Calculated properties

- triclinic TaVSn2Se8 (P-1, triclinic): PET-OMat-S (machine-learned potential) (remark: doubtful: it includes the strain energy of another functional's geometry) ΔE_mix vs. C2/m TaSnSe4 and C2/m VSnSe4 -1.471 meV/atom